Relaxed structures from a DFT study of Ge on Si's site at the Si core of the basal 90° Shockley partial in SiC (P63mc)

They can include metastable forms and reference structures, such as a clean host or a free molecule. Learned potentials proposed many of the starting structures, and made any amorphous part.

The defect in the dipole's cell (C448GeSi447, charge -2), relaxed in r2SCAN:
896
Lattice="19.5527 -20.1928 -1.5565 17.7566 20.1928 1.5522 0 0 12.3107" pbc="T T T"
Si 8.973 -2.383 -0.186
C 8.889 -5.503 -0.064
C 17.579 -17.966 -0.014
Si 19.371 -17.341 -0.006
C 19.459 -15.448 -0.01
Si 15.947 -14.797 -0.01
Si 21.247 -14.827 -0.012
C 15.977 -12.904 -0.011
C 21.292 -12.921 -0.012
Si 14.213 -12.277 -0.011
Si 19.52 -12.29 -0.011
Si 24.858 -12.31 -0.019
C 14.207 -10.401 -0.013
C 19.523 -10.396 -0.011
C 24.867 -10.397 -0.014
Si 12.432 -9.791 -0.014
Si 17.745 -9.767 -0.011
Si 23.085 -9.756 -0.012
Si 28.432 -9.761 -0.016
C 12.412 -7.916 -0.019
C 17.72 -7.873 -0.011
C 23.075 -7.845 -0.01
C 28.441 -7.832 -0.009
Si 8.883 -7.352 -0.036
Si 14.172 -7.283 -0.013
Si 19.489 -7.242 -0.009
Si 24.857 -7.199 -0.009
Si 30.233 -7.205 -0.017
C 14.13 -5.406 -0.009
C 19.435 -5.351 -0.008
C 24.828 -5.287 -0.004
C 30.26 -5.29 -0.021
Si 10.644 -4.886 -0.02
Si 5.407 -4.81 -0.022
Si 15.875 -4.748 -0.007
Si 21.201 -4.707 -0.009
Si 32.08 -4.689 -0.012
Si 26.618 -4.619 0.029
C 10.652 -3.055 -0.009
C 5.488 -2.925 -0.019
C 15.774 -2.857 0.001
C 21.086 -2.812 -0.011
C 32.162 -2.785 -0.016
Si 13.989 -2.252 0.003
Si 3.787 -2.234 0.01
Si 19.266 -2.198 -0.006
Si 24.636 -2.127 0.002
Si 30.375 -2.107 -0.029
C 13.782 -0.365 0.027
C 19.052 -0.312 -0.003
C 36.011 -0.306 -0.006
C 26.563 -2.686 0.086
C 4.05 -0.345 0.071
Si 5.928 0.248 0.124
Si 11.987 0.231 0.071
Si 27.217 0.54 0.345
Si 9.4 0.209 1.201
C 8.07 -3.027 1.362
Ge 25.127 0.51 1.417
C 8.963 2.098 1.413
C 20.231 -17.98 1.533
Si 22.036 -17.364 1.535
C 22.122 -15.465 1.53
C 16.81 -15.432 1.527
Si 18.589 -14.813 1.527
Si 23.923 -14.85 1.523
C 13.331 -12.882 1.528
C 18.631 -12.913 1.528
C 23.961 -12.937 1.522
Si 16.864 -12.284 1.527
Si 22.185 -12.296 1.526
C 11.551 -10.41 1.526
C 16.862 -10.398 1.527
C 22.193 -10.393 1.527
C 27.54 -10.408 1.523
Si 9.775 -9.807 1.523
Si 15.088 -9.778 1.527
Si 20.411 -9.762 1.528
Si 25.76 -9.755 1.525
C 9.765 -7.942 1.511
C 15.063 -7.893 1.525
C 20.391 -7.862 1.529
C 25.761 -7.832 1.529
Si 11.53 -7.325 1.525
Si 16.825 -7.257 1.529
Si 22.167 -7.227 1.529
Si 27.548 -7.187 1.534
C 6.256 -5.456 1.515
C 11.509 -5.464 1.529
C 16.772 -5.371 1.531
C 22.118 -5.331 1.531
C 27.555 -5.268 1.546
Si 8.029 -4.875 1.457
Si 13.242 -4.786 1.529
Si 18.527 -4.727 1.531
Si 23.892 -4.677 1.533
Si 29.383 -4.657 1.532
C 2.886 -2.872 1.541
C 13.168 -2.896 1.541
C 18.413 -2.833 1.534
C 23.776 -2.783 1.536
C 29.452 -2.76 1.533
Si 6.37 -2.355 1.526
Si 11.396 -2.308 1.526
Si 16.611 -2.216 1.541
Si 21.939 -2.175 1.533
Si 33.117 -2.173 1.527
C 21.691 -0.292 1.53
C 33.363 -0.284 1.501
Si 19.892 0.328 1.539
Si 35.161 0.338 1.522
Si 29.938 0.397 1.526
C 14.377 2.179 1.55
C 19.722 2.221 1.541
Si 5.177 2.797 1.542
Si 10.746 2.759 1.516
Si 16.149 2.822 1.545
Si 21.468 2.863 1.54
Si 31.862 2.893 1.541
C 5.251 4.699 1.537
C 10.688 4.662 1.53
C 16.066 4.713 1.542
C 21.397 4.75 1.544
C 31.926 4.78 1.543
Si 7.056 5.309 1.51
Si 12.467 5.316 1.538
Si 17.837 5.355 1.542
Si 28.433 5.461 1.547
C 7.084 7.231 1.527
C 12.446 7.227 1.541
C 17.799 7.25 1.543
C 23.119 7.285 1.547
C 28.431 7.325 1.543
Si 10.656 7.854 1.538
Si 16.013 7.87 1.543
Si 21.342 7.888 1.544
Si 26.655 7.916 1.548
C 10.658 9.773 1.542
C 16.007 9.764 1.544
C 21.329 9.766 1.542
C 26.645 9.777 1.538
Si 14.228 10.402 1.544
Si 19.558 10.397 1.543
Si 24.869 10.383 1.54
C 14.251 12.308 1.546
C 19.572 12.287 1.544
C 24.866 12.251 1.534
Si 16.039 12.93 1.546
Si 21.347 12.9 1.542
C 16.095 14.822 1.549
C 21.389 14.78 1.543
Si 17.89 15.45 1.549
Si 27.659 -2.092 1.604
C 11.152 -0.42 1.592
C 1.341 -0.317 1.55
C 16.389 -0.331 1.558
Si 3.148 0.307 1.57
Si 14.567 0.285 1.583
C 3.352 2.194 1.551
C 30.086 2.289 1.557
C 24.912 2.44 1.552
Si 26.669 3.006 1.603
C 26.671 4.858 1.572
Si 23.148 5.406 1.55
C 18.003 17.344 1.555
Si 16.255 17.996 1.552
C 28.167 -0.238 1.731
C 6.742 -0.521 1.76
C 8.274 -0.525 2.472
Si 8.807 -2.354 2.905
Si 8.883 -7.339 3.045
C 8.878 -5.479 3.02
Si 10.618 -4.83 3.049
C 30.824 -0.251 3.016
Si 7.937 2.723 2.972
C 7.955 4.644 3.027
C 17.575 -17.966 3.066
Si 19.366 -17.343 3.067
C 19.456 -15.448 3.068
Si 15.955 -14.787 3.067
Si 21.245 -14.823 3.068
C 15.983 -12.898 3.068
C 21.291 -12.919 3.065
Si 14.215 -12.28 3.069
Si 19.519 -12.29 3.067
Si 24.86 -12.312 3.059
C 14.209 -10.405 3.067
C 19.523 -10.395 3.067
C 24.868 -10.398 3.064
Si 12.435 -9.796 3.064
Si 17.744 -9.768 3.067
Si 23.085 -9.757 3.066
Si 28.432 -9.76 3.064
C 12.418 -7.927 3.059
C 17.719 -7.874 3.067
C 23.075 -7.845 3.068
C 28.441 -7.831 3.073
Si 14.174 -7.284 3.063
Si 19.489 -7.243 3.068
Si 24.857 -7.2 3.069
Si 30.233 -7.206 3.074
C 14.133 -5.407 3.064
C 19.434 -5.352 3.071
C 24.83 -5.29 3.07
C 30.262 -5.291 3.083
Si 5.408 -4.816 3.064
Si 15.874 -4.746 3.07
Si 21.199 -4.708 3.07
Si 32.086 -4.698 3.074
Si 26.62 -4.621 3.075
C 5.494 -2.941 3.072
C 10.574 -2.936 3.056
C 15.771 -2.853 3.078
C 21.08 -2.816 3.071
C 32.181 -2.805 3.078
C 26.569 -2.687 3.079
Si 3.782 -2.245 3.081
Si 13.98 -2.247 3.085
Si 19.264 -2.199 3.074
Si 24.674 -2.131 3.055
Si 30.412 -2.112 3.07
C 3.97 -0.351 3.111
C 13.697 -0.365 3.139
C 19.043 -0.314 3.072
C 24.368 -0.265 3.057
C 35.998 -0.303 3.075
Si 5.76 0.245 3.145
Si 0.502 0.325 3.095
Si 17.244 0.312 3.085
Si 22.543 0.355 3.058
Si 32.566 0.362 3.051
C 6.065 2.134 3.068
C 11.658 2.12 3.086
C 17.066 2.206 3.082
C 22.353 2.246 3.082
C 32.712 2.255 3.075
C 27.526 2.378 3.146
Si 13.447 2.783 3.089
Si 18.822 2.843 3.078
Si 24.069 2.937 3.105
Si 34.49 2.872 3.078
Si 29.28 2.996 3.091
C 13.376 4.682 3.08
C 18.74 4.731 3.08
C 24.029 4.808 3.103
C 29.304 4.851 3.082
Si 9.757 5.278 3.065
Si 15.155 5.335 3.082
Si 20.5 5.373 3.082
Si 25.785 5.446 3.107
Si 31.077 5.435 3.082
C 9.762 7.209 3.075
C 15.123 7.239 3.082
C 20.464 7.263 3.082
C 25.772 7.313 3.091
Si 7.981 7.863 3.07
Si 13.334 7.86 3.082
Si 18.683 7.878 3.081
Si 23.996 7.904 3.086
Si 29.316 7.919 3.083
C 13.332 9.767 3.083
C 18.672 9.765 3.082
C 23.984 9.771 3.079
Si 11.552 10.419 3.081
Si 16.898 10.399 3.082
Si 22.212 10.391 3.081
C 11.568 12.342 3.085
C 16.918 12.296 3.084
C 22.217 12.27 3.08
Si 18.699 12.919 3.084
Si 23.99 12.869 3.073
Si 13.365 12.951 3.084
C 13.411 14.849 3.085
C 18.753 14.807 3.086
Si 20.537 15.429 3.084
Si 15.221 15.466 3.087
C 15.327 17.362 3.089
Si 18.908 17.983 3.094
Si 11.818 0.221 3.186
Si 27.88 0.565 3.44
Si 8.333 0.217 4.296
C 8.056 -3.006 4.495
Si 29.97 0.538 4.471
C 8.792 2.083 4.503
C 20.229 -17.978 4.607
Si 22.037 -17.356 4.612
C 22.122 -15.462 4.604
C 16.809 -15.435 4.606
Si 23.92 -14.852 4.597
Si 18.59 -14.811 4.608
C 13.328 -12.891 4.607
C 18.631 -12.912 4.606
C 23.961 -12.938 4.598
Si 16.864 -12.283 4.607
Si 22.185 -12.297 4.603
C 11.552 -10.411 4.603
C 16.862 -10.397 4.606
C 22.193 -10.394 4.605
C 27.54 -10.408 4.599
Si 9.776 -9.809 4.598
Si 15.088 -9.776 4.605
Si 20.411 -9.763 4.606
Si 25.761 -9.753 4.603
C 9.766 -7.945 4.583
C 15.062 -7.891 4.604
C 20.391 -7.861 4.607
C 25.76 -7.83 4.607
Si 11.529 -7.322 4.589
Si 16.824 -7.257 4.606
Si 22.169 -7.225 4.607
Si 27.543 -7.179 4.612
C 6.257 -5.462 4.597
C 11.507 -5.458 4.582
C 16.771 -5.371 4.609
C 22.123 -5.328 4.609
C 27.534 -5.245 4.624
Si 8.02 -4.866 4.556
Si 13.248 -4.798 4.603
Si 18.527 -4.726 4.61
Si 23.901 -4.675 4.61
Si 29.339 -4.606 4.609
C 2.889 -2.867 4.621
C 13.182 -2.918 4.613
C 18.411 -2.834 4.613
C 23.804 -2.777 4.607
C 29.337 -2.633 4.605
Si 11.415 -2.362 4.625
Si 6.374 -2.295 4.608
Si 16.611 -2.216 4.617
Si 21.947 -2.175 4.606
Si 33.127 -2.173 4.609
C 1.357 -0.318 4.641
C 16.402 -0.33 4.623
C 21.681 -0.295 4.586
C 33.361 -0.284 4.607
Si 14.592 0.288 4.64
Si 19.885 0.326 4.605
Si 35.16 0.34 4.619
Si 25.112 0.384 4.617
C 3.365 2.19 4.635
C 14.393 2.181 4.623
C 19.716 2.22 4.617
C 24.955 2.285 4.633
C 30.142 2.389 4.619
Si 10.676 2.686 4.597
Si 5.197 2.785 4.631
Si 16.157 2.825 4.621
Si 21.46 2.864 4.617
Si 31.896 2.935 4.618
C 10.654 4.621 4.61
C 5.258 4.689 4.616
C 16.071 4.715 4.619
C 21.392 4.751 4.621
C 26.664 4.834 4.648
C 31.944 4.808 4.619
Si 7.063 5.294 4.587
Si 12.45 5.296 4.617
Si 17.839 5.356 4.619
Si 23.14 5.418 4.628
Si 28.43 5.446 4.631
C 7.086 7.223 4.605
C 12.438 7.216 4.618
C 17.8 7.252 4.62
C 23.115 7.293 4.625
C 28.429 7.316 4.623
Si 10.654 7.855 4.615
Si 16.014 7.87 4.62
Si 21.34 7.891 4.622
Si 26.655 7.914 4.626
C 10.658 9.773 4.619
C 16.007 9.765 4.621
C 21.327 9.768 4.62
C 26.645 9.775 4.616
Si 14.229 10.405 4.621
Si 19.557 10.397 4.621
Si 24.87 10.385 4.617
C 14.251 12.311 4.623
C 19.571 12.286 4.622
C 24.867 12.255 4.611
Si 16.039 12.931 4.623
Si 21.346 12.899 4.62
C 16.095 14.823 4.625
C 21.388 14.778 4.621
Si 17.89 15.452 4.626
C 18.002 17.348 4.632
Si 16.251 17.997 4.629
Si 27.38 -2.064 4.672
C 6.589 -0.401 4.688
Si 3.174 0.302 4.665
Si 26.669 2.971 4.673
C 11.023 -0.534 4.835
C 26.891 -0.231 4.795
C 9.48 -0.553 5.512
Si 8.973 -2.383 5.97
C 17.579 -17.966 6.141
Si 19.371 -17.341 6.149
C 19.459 -15.448 6.145
Si 15.946 -14.797 6.145
Si 21.247 -14.827 6.143
C 15.977 -12.905 6.144
C 21.292 -12.921 6.143
Si 14.213 -12.277 6.144
Si 19.52 -12.29 6.144
Si 24.858 -12.311 6.136
C 14.207 -10.402 6.143
C 19.523 -10.396 6.144
C 24.867 -10.397 6.141
Si 12.432 -9.791 6.141
Si 17.745 -9.767 6.145
Si 23.085 -9.756 6.143
Si 28.432 -9.761 6.14
C 12.412 -7.917 6.136
C 17.719 -7.873 6.145
C 23.075 -7.845 6.146
C 28.441 -7.832 6.146
Si 8.883 -7.352 6.12
Si 14.171 -7.283 6.143
Si 19.489 -7.242 6.146
Si 24.857 -7.2 6.147
Si 30.233 -7.205 6.139
C 8.889 -5.503 6.092
C 14.13 -5.406 6.146
C 19.435 -5.352 6.148
C 30.26 -5.29 6.134
Si 10.644 -4.886 6.136
Si 5.407 -4.81 6.134
Si 15.874 -4.748 6.149
Si 21.2 -4.708 6.147
Si 32.08 -4.689 6.144
C 10.652 -3.055 6.146
C 5.488 -2.925 6.136
C 21.084 -2.813 6.146
C 32.162 -2.785 6.139
Si 30.374 -2.107 6.126
C 24.227 -0.264 6.113
C 36.011 -0.306 6.15
C 30.641 -0.217 6.078
Si 22.484 0.349 6.132
Si 32.499 0.373 6.126
C 11.683 2.123 6.142
Si 7.945 2.722 6.091
C 7.958 4.646 6.126
Si 9.758 5.284 6.145
Si 7.981 7.863 6.147
C 24.829 -5.289 6.153
Si 26.618 -4.619 6.185
C 15.774 -2.857 6.156
C 26.564 -2.686 6.244
Si 13.988 -2.252 6.158
Si 3.787 -2.234 6.166
Si 19.264 -2.198 6.151
Si 24.641 -2.119 6.17
C 13.781 -0.365 6.182
C 4.05 -0.345 6.226
C 19.049 -0.313 6.155
Si 11.986 0.231 6.226
Si 0.496 0.326 6.166
Si 17.237 0.31 6.167
C 6.097 2.142 6.184
C 17.063 2.204 6.162
C 22.342 2.246 6.152
C 32.699 2.255 6.155
C 27.515 2.355 6.225
Si 13.46 2.796 6.153
Si 18.821 2.84 6.159
Si 24.064 2.933 6.155
Si 29.273 2.947 6.175
Si 34.482 2.864 6.156
C 13.381 4.689 6.155
C 18.739 4.729 6.159
C 24.028 4.803 6.159
C 29.295 4.82 6.168
Si 15.158 5.338 6.156
Si 20.5 5.372 6.16
Si 25.785 5.442 6.18
Si 31.068 5.42 6.159
C 9.763 7.212 6.152
C 15.125 7.24 6.158
C 20.463 7.262 6.161
C 25.771 7.31 6.167
Si 13.334 7.859 6.156
Si 18.683 7.878 6.16
Si 23.996 7.903 6.163
Si 29.316 7.918 6.16
C 13.334 9.765 6.158
C 18.672 9.765 6.16
C 23.985 9.771 6.157
Si 11.554 10.414 6.159
Si 16.898 10.399 6.16
Si 22.212 10.39 6.158
C 11.574 12.331 6.162
C 16.918 12.297 6.162
C 22.217 12.27 6.157
Si 13.368 12.949 6.164
Si 18.699 12.919 6.161
Si 23.991 12.867 6.152
C 13.417 14.846 6.167
C 18.753 14.808 6.164
Si 20.538 15.431 6.163
Si 15.223 15.466 6.166
C 15.333 17.362 6.169
Si 18.911 17.982 6.175
Si 5.928 0.248 6.279
Si 27.17 0.537 6.523
Si 9.4 0.209 7.356
C 8.07 -3.027 7.518
Si 8.029 -4.875 7.612
Si 25.079 0.531 7.559
C 8.963 2.098 7.568
C 20.231 -17.981 7.688
Si 22.036 -17.364 7.69
C 22.122 -15.466 7.685
C 16.81 -15.432 7.682
Si 18.589 -14.813 7.682
Si 23.923 -14.85 7.678
C 13.331 -12.883 7.683
C 18.631 -12.913 7.683
C 23.961 -12.937 7.677
Si 16.864 -12.284 7.682
Si 22.185 -12.296 7.681
C 11.551 -10.41 7.681
C 16.862 -10.398 7.682
C 22.193 -10.393 7.682
C 27.541 -10.408 7.678
Si 9.775 -9.807 7.678
Si 15.088 -9.778 7.682
Si 20.411 -9.763 7.683
Si 25.761 -9.756 7.681
C 9.765 -7.942 7.666
C 15.062 -7.894 7.681
C 20.39 -7.862 7.684
C 25.761 -7.834 7.684
Si 11.53 -7.325 7.68
Si 16.824 -7.257 7.684
Si 22.167 -7.227 7.684
Si 27.548 -7.188 7.689
C 6.256 -5.456 7.67
C 11.509 -5.464 7.684
C 16.771 -5.372 7.687
C 22.118 -5.332 7.686
C 27.556 -5.269 7.701
Si 13.242 -4.786 7.684
Si 18.526 -4.727 7.687
Si 23.892 -4.678 7.689
Si 29.383 -4.657 7.687
C 2.886 -2.872 7.696
C 13.168 -2.896 7.697
C 18.411 -2.834 7.69
C 23.774 -2.785 7.691
C 29.453 -2.76 7.688
Si 6.37 -2.355 7.681
Si 11.396 -2.308 7.681
Si 16.61 -2.216 7.697
Si 21.937 -2.176 7.689
Si 33.117 -2.173 7.682
C 11.152 -0.42 7.747
C 1.341 -0.317 7.706
C 16.387 -0.331 7.714
C 21.687 -0.293 7.687
C 33.362 -0.285 7.656
Si 3.148 0.307 7.725
Si 14.566 0.285 7.738
Si 19.889 0.328 7.696
Si 35.161 0.338 7.678
Si 29.93 0.397 7.679
C 3.352 2.194 7.706
C 14.377 2.179 7.705
C 19.72 2.221 7.697
C 30.084 2.289 7.712
C 24.909 2.385 7.707
Si 5.177 2.797 7.697
Si 10.746 2.759 7.672
Si 16.148 2.822 7.7
Si 21.466 2.864 7.695
Si 31.86 2.892 7.696
C 5.251 4.699 7.692
C 10.688 4.662 7.686
C 16.066 4.713 7.698
C 21.395 4.75 7.7
C 26.666 4.847 7.728
C 31.925 4.78 7.698
Si 7.056 5.309 7.666
Si 12.467 5.316 7.694
Si 17.836 5.355 7.698
Si 23.148 5.403 7.706
Si 28.429 5.455 7.702
C 7.084 7.231 7.682
C 12.446 7.227 7.696
C 17.798 7.251 7.698
C 23.119 7.283 7.702
C 28.429 7.321 7.698
Si 10.656 7.854 7.693
Si 16.013 7.87 7.698
Si 21.342 7.887 7.699
Si 26.654 7.914 7.703
C 10.658 9.773 7.697
C 16.007 9.764 7.699
C 21.329 9.765 7.697
C 26.645 9.776 7.693
Si 14.228 10.402 7.699
Si 19.558 10.396 7.698
Si 24.869 10.384 7.695
C 14.251 12.308 7.701
C 19.572 12.286 7.699
C 24.866 12.251 7.69
Si 16.039 12.93 7.701
Si 21.347 12.9 7.697
C 16.095 14.822 7.704
C 21.389 14.78 7.698
Si 17.89 15.45 7.704
C 18.003 17.344 7.71
Si 16.255 17.996 7.708
Si 27.659 -2.092 7.761
Si 26.663 2.99 7.756
C 6.742 -0.521 7.915
C 28.156 -0.24 7.889
C 8.274 -0.526 8.628
Si 8.807 -2.354 9.061
Si 7.937 2.723 9.128
C 17.575 -17.966 9.221
Si 19.366 -17.343 9.222
C 19.456 -15.448 9.223
Si 15.955 -14.787 9.222
Si 21.245 -14.824 9.223
C 15.983 -12.898 9.223
C 21.291 -12.919 9.22
Si 14.215 -12.279 9.223
Si 19.519 -12.29 9.222
Si 24.86 -12.312 9.214
C 14.209 -10.405 9.222
C 19.522 -10.395 9.222
C 24.868 -10.398 9.22
Si 12.435 -9.796 9.219
Si 17.744 -9.768 9.222
Si 23.085 -9.758 9.221
Si 28.432 -9.76 9.219
C 12.418 -7.927 9.214
C 17.719 -7.874 9.223
C 23.075 -7.846 9.223
C 28.441 -7.832 9.228
Si 8.883 -7.339 9.2
Si 14.174 -7.284 9.218
Si 19.488 -7.243 9.223
Si 24.858 -7.202 9.223
Si 30.233 -7.206 9.23
C 8.878 -5.479 9.175
C 14.132 -5.407 9.219
C 19.434 -5.353 9.226
C 24.831 -5.293 9.223
C 30.262 -5.291 9.239
Si 5.408 -4.816 9.22
Si 10.618 -4.83 9.204
Si 15.874 -4.746 9.226
Si 21.198 -4.709 9.225
Si 32.086 -4.698 9.229
Si 26.621 -4.622 9.23
C 5.494 -2.941 9.228
C 10.574 -2.936 9.211
C 15.771 -2.854 9.233
C 21.078 -2.817 9.225
C 32.181 -2.805 9.233
C 26.571 -2.69 9.233
Si 3.782 -2.245 9.236
Si 13.98 -2.247 9.241
Si 19.262 -2.199 9.229
Si 24.682 -2.123 9.198
Si 30.412 -2.112 9.225
C 19.04 -0.315 9.227
C 30.82 -0.251 9.168
C 35.998 -0.303 9.23
C 24.408 -0.239 9.151
Si 0.502 0.325 9.25
Si 17.242 0.311 9.241
Si 22.55 0.358 9.205
Si 32.564 0.362 9.205
C 6.065 2.134 9.223
C 11.658 2.12 9.241
C 17.065 2.206 9.237
C 22.351 2.247 9.236
C 32.711 2.255 9.23
Si 13.447 2.783 9.245
Si 18.821 2.843 9.234
Si 34.49 2.871 9.233
Si 29.279 2.996 9.246
C 7.955 4.644 9.182
C 13.375 4.682 9.236
C 18.74 4.731 9.235
C 29.303 4.85 9.237
Si 9.757 5.278 9.22
Si 15.155 5.335 9.237
Si 20.5 5.373 9.237
Si 31.077 5.434 9.237
C 9.763 7.209 9.231
C 15.123 7.239 9.237
C 20.463 7.263 9.238
C 25.771 7.311 9.246
Si 7.981 7.863 9.225
Si 13.334 7.86 9.237
Si 18.683 7.878 9.237
Si 23.996 7.904 9.24
Si 29.316 7.917 9.237
C 13.332 9.767 9.238
C 18.672 9.765 9.237
C 23.984 9.771 9.234
Si 11.552 10.419 9.237
Si 16.898 10.399 9.238
Si 22.212 10.391 9.236
C 11.568 12.342 9.24
C 16.918 12.296 9.239
C 22.217 12.27 9.235
Si 18.699 12.919 9.239
Si 23.99 12.869 9.228
Si 13.365 12.951 9.239
C 13.411 14.849 9.24
C 18.753 14.807 9.242
Si 20.537 15.429 9.24
Si 15.221 15.466 9.242
C 15.327 17.362 9.244
Si 18.909 17.983 9.25
C 3.97 -0.351 9.266
C 13.697 -0.365 9.295
Si 5.76 0.245 9.3
Si 11.818 0.221 9.342
C 27.526 2.376 9.302
Si 24.07 2.928 9.257
C 24.031 4.802 9.255
Si 25.784 5.443 9.261
Si 27.881 0.564 9.593
Si 8.333 0.217 10.451
Si 29.972 0.539 10.625
C 9.766 -7.945 10.739
Si 11.529 -7.322 10.744
C 11.507 -5.458 10.737
Si 8.02 -4.866 10.711
C 8.056 -3.006 10.651
C 23.805 -2.778 10.747
C 21.683 -0.294 10.732
Si 25.113 0.385 10.745
C 8.792 2.083 10.658
Si 7.063 5.294 10.742
C 20.229 -17.977 10.762
Si 22.037 -17.356 10.768
C 22.122 -15.462 10.759
C 16.809 -15.435 10.762
Si 23.92 -14.852 10.752
Si 18.591 -14.811 10.763
C 13.328 -12.89 10.763
C 18.631 -12.912 10.762
C 23.961 -12.938 10.753
Si 16.864 -12.283 10.762
Si 22.185 -12.297 10.758
C 11.552 -10.41 10.758
C 16.862 -10.397 10.762
C 22.193 -10.394 10.76
C 27.54 -10.408 10.755
Si 9.776 -9.809 10.753
Si 15.088 -9.775 10.76
Si 20.411 -9.763 10.761
Si 25.761 -9.754 10.758
C 15.062 -7.891 10.759
C 20.391 -7.861 10.762
C 25.76 -7.83 10.763
Si 16.824 -7.257 10.761
Si 22.169 -7.225 10.762
Si 27.544 -7.179 10.767
C 6.257 -5.462 10.752
C 16.771 -5.371 10.764
C 22.123 -5.328 10.763
C 27.535 -5.246 10.779
Si 13.248 -4.798 10.758
Si 18.526 -4.726 10.765
Si 23.901 -4.675 10.759
Si 29.339 -4.607 10.764
C 2.889 -2.867 10.776
C 13.182 -2.918 10.768
C 18.411 -2.834 10.768
C 29.338 -2.634 10.76
Si 11.415 -2.362 10.781
Si 6.374 -2.295 10.763
Si 16.611 -2.216 10.772
Si 21.948 -2.174 10.756
Si 33.127 -2.173 10.764
Si 27.382 -2.067 10.826
C 6.589 -0.401 10.843
C 1.357 -0.318 10.797
C 16.402 -0.33 10.779
C 33.36 -0.284 10.761
Si 3.174 0.302 10.821
Si 14.592 0.288 10.795
Si 19.886 0.326 10.756
Si 35.16 0.34 10.774
C 3.365 2.19 10.79
C 14.393 2.181 10.778
C 19.716 2.22 10.771
C 24.956 2.285 10.789
C 30.143 2.39 10.774
Si 10.676 2.686 10.752
Si 5.197 2.785 10.786
Si 16.157 2.825 10.776
Si 21.46 2.864 10.773
Si 31.896 2.936 10.773
Si 26.668 2.973 10.827
C 10.654 4.621 10.766
C 5.258 4.689 10.771
C 16.071 4.715 10.775
C 21.392 4.751 10.775
C 26.664 4.835 10.804
C 31.944 4.809 10.774
Si 12.45 5.296 10.772
Si 17.839 5.356 10.775
Si 23.14 5.419 10.78
Si 28.431 5.447 10.786
C 7.086 7.223 10.76
C 12.438 7.216 10.773
C 17.8 7.252 10.776
C 23.115 7.293 10.778
C 28.429 7.316 10.778
Si 10.654 7.854 10.77
Si 16.014 7.87 10.775
Si 21.34 7.891 10.776
Si 26.655 7.914 10.781
C 10.658 9.773 10.774
C 16.007 9.765 10.776
C 21.327 9.768 10.775
C 26.645 9.775 10.771
Si 14.229 10.405 10.776
Si 19.557 10.397 10.776
Si 24.87 10.385 10.772
C 14.251 12.311 10.778
C 19.571 12.286 10.777
C 24.867 12.255 10.767
Si 16.039 12.931 10.778
Si 21.346 12.899 10.775
C 16.095 14.823 10.781
C 21.388 14.778 10.776
Si 17.89 15.452 10.781
C 18.002 17.348 10.788
Si 16.251 17.997 10.785
C 26.894 -0.231 10.948
C 11.023 -0.534 10.991
C 9.48 -0.553 11.667
C 24.21 -0.29 12.212
C 30.643 -0.217 12.233
Si 7.945 2.722 12.246
Si 0.496 0.326 12.321
Si 17.239 0.31 12.321
Si 22.486 0.348 12.28
Si 32.501 0.373 12.281
C 6.097 2.142 12.339
C 11.683 2.123 12.297
C 17.064 2.204 12.317
C 22.344 2.245 12.307
C 32.7 2.255 12.31
Si 13.46 2.796 12.308
Si 18.822 2.84 12.314
Si 24.063 2.941 12.309
Si 34.483 2.864 12.312
Si 29.278 2.951 12.33
C 7.958 4.646 12.281
C 13.381 4.689 12.311
C 18.74 4.729 12.314
C 24.027 4.811 12.31
C 29.297 4.823 12.323
Si 9.758 5.284 12.3
Si 15.158 5.338 12.312
Si 20.501 5.372 12.315
Si 25.785 5.445 12.335
Si 31.07 5.421 12.315
C 9.763 7.212 12.308
C 15.125 7.24 12.313
C 20.464 7.262 12.316
C 25.771 7.313 12.322
Si 7.981 7.863 12.302
Si 13.334 7.859 12.311
Si 18.683 7.878 12.315
Si 23.995 7.904 12.317
Si 29.317 7.919 12.315
C 13.334 9.765 12.313
C 18.672 9.765 12.315
C 23.984 9.771 12.312
Si 11.554 10.414 12.314
Si 16.898 10.399 12.316
Si 22.212 10.391 12.313
C 11.574 12.331 12.318
C 16.918 12.297 12.317
C 22.217 12.27 12.313
Si 13.368 12.949 12.319
Si 18.699 12.919 12.316
Si 23.991 12.867 12.308
C 13.417 14.846 12.322
C 18.753 14.808 12.319
Si 20.538 15.431 12.318
Si 15.223 15.466 12.321
C 15.333 17.362 12.324
Si 18.911 17.982 12.33
C 27.518 2.359 12.38
